- CaF₂ (110)/BaSrTi₂O₆ (100) [perovskite (110)]: r2SCAN+rVV10 with HSE06 band edges barrier height for holes going from CaF₂ to BaSrTi₂O₆ -3.61 eV, barrier height for electrons going from BaSrTi₂O₆ to CaF₂ 2.57 eV
- tellurium(VI) oxide (P321): r2SCAN+rVV10 formation energy per atom -0.98 eV/atom; vs experimental value: TeO3 (R-3c): formation enthalpy -352 kJ/mol
- Ru (101̄0) contact to 1L MoSi₂N₄: r2SCAN+rVV10 with HSE06 band edges (remark: this method failed a lab check: a barrier's change between two contacts, against spectra) φBn 0.162 eV, φBp 2.21 eV
- NaI (100)/CaTe (100), coincidence cell 2: r2SCAN+rVV10 interfacial work of separation 0.214 J m-2, shortest distance across the interface 3.57 angstrom, interface dipole -0.175 eV
- TaSe₂ contact to 1L GaSe: r2SCAN+rVV10 with HSE06 band edges (remark: this method failed a lab check: a barrier's change between two contacts, against spectra) φBn 2.06 eV, φBp 0.932 eV
- Mo (110)/Si-terminated Ti₃SiC₂ (0001): r2SCAN+rVV10 interfacial work of separation 4.85 J m-2, work of adhesion (capped at twice the metal surface energy) 4.85 J m-2, Young contact angle θY 64.0 deg, metal–substrate distance 2.01 angstrom
- Fm-3m Au(111) on P63mc CdSe(0001)A: r2SCAN+rVV10 with HSE06 band edges (remark: this method failed a lab check: a barrier's change between two metals on one substrate) φBn 0.521 eV, φBp 0.937 eV; vs experimental value: Au on CdSe: Schottky barrier for electrons 0.49 eV (300 K, vacuum cleaved, photoresponse)
- hexagonal MoS₂ (0001)/GeSb₂Te₄ (0001): r2SCAN+rVV10 interfacial work of separation 0.277 J m-2, shortest distance across the interface 3.53 angstrom, interface dipole 0.148 eV
- IrO₂ (100)/CaZrO₃ (100) contact: r2SCAN+rVV10 with HSE06 band edges (remark: this method failed a lab check: a barrier's change between two metals on one substrate) φBn 2.28 eV, φBp 3.35 eV
- ZnSe (110)/LaScO₃ (100): r2SCAN+rVV10 with HSE06 band edges barrier height for holes going from ZnSe to LaScO₃ 2.14 eV, barrier height for electrons going from LaScO₃ to ZnSe -1.36 eV
- WC (101̄1)/Li₃Sb (110), coincidence cell 2: r2SCAN+rVV10 (remark: this method failed a lab check: work of separation) interfacial work of separation 1.83 J m-2
- Cu (001)/SnO₂ (100): r2SCAN+rVV10 with HSE06 band edges φBn -0.615 eV; vs experimental value: Cu on SnO2: Schottky barrier for electrons 0.47 eV (298 K, photoresponse)
- P21/c HfO2(10-1) on F-43m ZnTe(110): r2SCAN+rVV10 interfacial work of separation 0.761 J m-2, shortest distance across the interface 1.85 angstrom, interface dipole -0.907 eV
- SrF₂ (111)/AlNbO₄ (001): r2SCAN+rVV10 with HSE06 band edges barrier height for holes going from SrF₂ to AlNbO₄ -1.86 eV, barrier height for electrons going from AlNbO₄ to SrF₂ 2.10 eV
- PtTe₂ contact to 1L antimonene: r2SCAN+rVV10 with HSE06 band edges (remark: this method failed a lab check: a barrier's change between two contacts, against spectra) φBn 0.882 eV, φBp 0.587 eV
- CuGaS₂ (101)/Si (110), coincidence cell 2: r2SCAN+rVV10 interfacial work of separation 1.49 J m-2, shortest distance across the interface 2.24 angstrom, interface dipole -0.210 eV